Computed values

Calculations on rhombohedral Ge4SnSiN8 (R3m, rhombohedral) with GGA-PBEsol yield a C33 of 495.9 GPa, a C44 of 148.7 GPa, a highest zone-center phonon frequency of the computed cell of 827.0 1/cm, an enthalpy of mixing ΔH_mix from the R3m end members Ge2SiN4 and Ge2SnN4 of 55 meV atom⁻¹, a VRH Poisson's ratio of 0.216 and a hardness (Vickers, empirical estimate) of 24.46 GPa.